DFT results

## ZrFe6Ge4 in R-3m
r2SCAN results
electrons per atom (filled shells, Zr 4d): 3.4
band centre from the Fermi level (filled shells, Zr 4d): -2.77 eV
electrons per atom (filled shells, Fe 3d): 6.8
band centre from the Fermi level (filled shells, Fe 3d): -3.08 eV
electrons per atom (filled shells, Ge 4s): 1.4
band centre from the Fermi level (filled shells, Ge 4s): -9.81 eV

## CdGaCrO₄ in Imma, No. 74
r2SCAN+U results
electrons per atom (filled shells, Cr 3d): 4.1
band centre from the valence band top (filled shells, Cr 3d): -1.84 eV
electrons per atom (filled shells, O 2p): 5.1
band centre from the valence band top (filled shells, O 2p): -3.10 eV

## C₁₄H₁₂CuN₆NiO₂ in C2/c, No. 15
r2SCAN+rVV10 results
electrons per atom (filled shells, O 2p): 5.0
band centre from the valence band top (filled shells, O 2p): -4.27 eV
electrons per atom (filled shells, N 2p): 3.7
band centre from the valence band top (filled shells, N 2p): -4.08 eV
electrons per atom (filled shells, H 1s): 0.6
band centre from the valence band top (filled shells, H 1s): -6.46 eV

## Ni₆ZnSb in P6̄m2, No. 187
r2SCAN results
electrons per atom (filled shells, Ni 3d): 8.9
band centre from the Fermi level (filled shells, Ni 3d): -1.90 eV
electrons per atom (filled shells, Zn 3d): 10
band centre from the Fermi level (filled shells, Zn 3d): -7.21 eV
electrons per atom (filled shells, Sb 5s): 1.6
band centre from the Fermi level (filled shells, Sb 5s): -11.18 eV

## Y₂Rh₃PdGa₄ in P4̄m2, No. 115
r2SCAN results
electrons per atom (filled shells, Ga 4s): 1.1
band centre from the Fermi level (filled shells, Ga 4s): -7.07 eV
electrons per atom (filled shells, Ga 4p): 2.1
band centre from the Fermi level (filled shells, Ga 4p): -3.19 eV

## CoNi₅Ga₆ in Immm, No. 71
r2SCAN results
electrons per atom (filled shells, Ga 4p): 2.4
band centre from the Fermi level (filled shells, Ga 4p): -4.83 eV

## MgMnRuGa in F-43m
r2SCAN results
electrons per atom (filled shells, Mn 3d): 5.6
band centre from the Fermi level (filled shells, Mn 3d): -3.22 eV
electrons per atom (filled shells, Ru 4d): 7.8
band centre from the Fermi level (filled shells, Ru 4d): -2.04 eV
electrons per atom (filled shells, Ga 4s): 1.3
band centre from the Fermi level (filled shells, Ga 4s): -7.36 eV

## Y₃Pt₂AuZn₃ in P6̄2m, No. 189
r2SCAN results
electrons per atom (filled shells, Y 4d): 2.3
band centre from the Fermi level (filled shells, Y 4d): -2.66 eV
electrons per atom (filled shells, Pt 5d): 9.1
band centre from the Fermi level (filled shells, Pt 5d): -3.60 eV
electrons per atom (filled shells, Au 5d): 9.7
band centre from the Fermi level (filled shells, Au 5d): -5.20 eV

## La₂AgIn₂ in C2/m, No. 12
r2SCAN results
electrons per atom (filled shells, La 5d): 2.0
band centre from the Fermi level (filled shells, La 5d): -1.60 eV
electrons per atom (filled shells, La 4f): 0.1
band centre from the Fermi level (filled shells, La 4f): -0.97 eV
electrons per atom (filled shells, Ag 4d): 9.7
band centre from the Fermi level (filled shells, Ag 4d): -4.88 eV

## MgZrTi₂C in P4/mmm, No. 123
r2SCAN results
electrons per atom (filled shells, Zr 4d): 3.3
band centre from the Fermi level (filled shells, Zr 4d): -1.83 eV
electrons per atom (filled shells, Ti 3d): 2.9
band centre from the Fermi level (filled shells, Ti 3d): -1.54 eV
electrons per atom (filled shells, C 2p): 3.5
band centre from the Fermi level (filled shells, C 2p): -3.38 eV

## La4NiPd in P4/mcc
r2SCAN results
electrons per atom (filled shells, La 5d): 2.3
band centre from the Fermi level (filled shells, La 5d): -1.39 eV
electrons per atom (filled shells, La 4f): 0.1
band centre from the Fermi level (filled shells, La 4f): -1.36 eV
electrons per atom (filled shells, Ni 3d): 8.8
band centre from the Fermi level (filled shells, Ni 3d): -1.90 eV

## CaMg₃In₉ in C2/m, No. 12
r2SCAN results
electrons per atom (filled shells, In 5s): 1.4
band centre from the Fermi level (filled shells, In 5s): -5.08 eV
electrons per atom (filled shells, In 5p): 2.2
band centre from the Fermi level (filled shells, In 5p): -3.24 eV

## BaP₃ in C2/m, No. 12
r2SCAN results
electrons per atom (filled shells, Ba 5p): 6.0
band centre from the valence band top (filled shells, Ba 5p): -13.53 eV
electrons per atom (filled shells, P 3p): 3.8
band centre from the valence band top (filled shells, P 3p): -3.65 eV

## Na2La2PaSe6 in C2/m
r2SCAN+rVV10 results
electrons per atom (filled shells, La 5d): 1.7
electrons per atom (filled shells, La 4f): 0.2
band centre from the valence band top (filled shells, La 4f): -2.36 eV
electrons per atom (filled shells, Pa 6d): 2.4
electrons per atom (filled shells, Pa 5f): 1.8
band centre from the valence band top (filled shells, Pa 5f): -1.03 eV

## Cu₂As₂O₇ in C2/m, No. 12
r2SCAN results
electrons per atom (filled shells, O 2p): 5.0
band centre from the valence band top (filled shells, O 2p): -3.49 eV

## C₄H₈Cl₃NO in Cc, No. 9
r2SCAN+rVV10 results
electrons per atom (filled shells, N 2p): 2.9
band centre from the valence band top (filled shells, N 2p): -3.93 eV
electrons per atom (filled shells, Cl 3p): 5.1
band centre from the valence band top (filled shells, Cl 3p): -3.03 eV